[r2SCAN] SiGe3O8 in C2, +2% uniaxial strain along [010]: unit-cell edge length a = 7.013 Å, b lattice parameter = 7.183 Å, cell parameter along the c axis = 7.007 Å, density = 3.518 g/cm^3, average nearest-neighbor distance ⟨dNN⟩ = 1.694 Å, shortest O–neighbor distance in the first coordination shell = 1.622 Å
[r2SCAN] AgGaSeS in I2_12_12_1, #24, under biaxial strain of -1% in the (001) plane: unit-cell edge length a = 5.700 Å, b lattice parameter = 5.922 Å, cell parameter along the c axis = 10.87 Å, density = 5.226 g/cm^3, average nearest-neighbor distance ⟨dNN⟩ = 2.384 Å, shortest S–neighbor distance in the first coordination shell = 2.299 Å
[PBE] YB6 in Pm-3m: unit-cell edge length a = 4.098 Å, density = 3.710 g/cm^3, average nearest-neighbor distance ⟨dNN⟩ = 1.827 Å [observed: a = 4.08 Å (CaB6 type), density 3.7 g/cm³]
[PBE] L12 TaCo3 in Pm-3m, #221: unit-cell edge length a = 3.631 Å, density = 12.41 g/cm^3, average nearest-neighbor distance ⟨dNN⟩ = 2.568 Å [observed: a = 3.61 Å (α cP4), density 12.25 g/cm³ (α, Cu3Au type, X-ray density, metastable phase, X-ray diffraction)]